DFT results

r2SCAN shifted to the HSE06 gap predicts that Mg3HfZr2N6 (C2/m, no. 12) has a refractive index at long wavelengths of 2.66, an electronic permittivity of 7.06, a refractive index at 589 nm of 2.85, a birefringence at long wavelengths of 0.211, a birefringence at 589 nm of 0.248 and an onset of direct absorption at 1 per μm of 3.16 eV.

r2SCAN shifted to the HSE06 gap gives Rb2EuGaSi4O12 (C2/c) a refractive index at long wavelengths of 1.54, an electronic permittivity of 2.38, a refractive index at 589 nm of 1.55, a birefringence at long wavelengths of 0.032, a birefringence at 589 nm of 0.038 and a Abbe number of 60.